Ca9Si4O16(O2) (#14) / HSE06 hybrid DFT / total magnetic moment per atom 0.00 Bohr magnetons per atom
almandine (Fe3Al2Si3O12) / HSE06 hybrid DFT (remark: the magnetic order is undecided) / total magnetic moment per atom 0.20 Bohr magnetons per atom